Computed values

At the r²SCAN level, GaInAu₆Sr₂ (C2/m) shows a quadrupole coupling size (In) of 147 MHz, a highest NQR line (In) of 22.8 MHz, a field gradient Vzz (Ga) of 4.85 ×10²¹ V/m², a field gradient's asymmetry (Ga) of 0.78, a quadrupole coupling size (Ga) of 20.0 MHz and a highest NQR line (Ga) of 11.0 MHz.